First-principles data

formula	space group	method	result
K2O2	No. 189	DD-r2SCANH	excess of the least direct gap over the band gap by DD-r2SCANH 0.00 eV
Pr6O7Se2	P31m	r2SCAN, of the electrons alone, at long wavelengths	refractive index 2.171; birefringence 0.010